Calculated properties

formula	case	theory	remark	ionisation potential shift relative to the clean slab (measured from the bulk valence band maximum, averaged over the two faces) [eV]
unsupported (100) film of bct (P42/mnm) AlN, 6 cation layers thick	Miller indices referred to a 5.3 × 5.3 × 3.1 Å cell, 2×1 surface cell, 2 H₂O adsorbed per 33 Å² cell on each surface	one-shot HSE06 on r2SCAN+rVV10 orbitals and geometries	not checked against measurements; sensitive to the arrangement of H	0.37
slab model of the tetragonal ZrO₂ (112) surface (P42/nmc, free-standing, 8 cation layers)	reference cell for hkl: 3.6 × 3.6 × 5.2 Å, O → NH substitutions per face: 3 per 37 Å²	r2SCAN+rVV10	not checked against measurements; the bare film is only metastable; sensitive to the arrangement of H	-1.52